[r²SCAN] Ga₆Al₂As₇Sb (space group Pmm2), substitutional N on the As site (site 3 of 4), 1 of 14 replaced: substitution energy = 0.99 eV
[N12] Ni₂AgIn (space group P3̄m1), substitutional Mg on the In site (6-fold site), 1 of 9 replaced (remark: doubtful: it includes the strain energy of another functional's geometry): substitution energy = 0.52 eV